With scalar-relativistic r²SCAN, we obtain for an isolated pair of neutral Lu and Ta atoms (lowest electronic state found, spin-unrestricted) (remark: spin-contaminated, so the true ground state's may differ) an excess of α over β electrons at an interatomic distance of 1.8 Å of 0.00.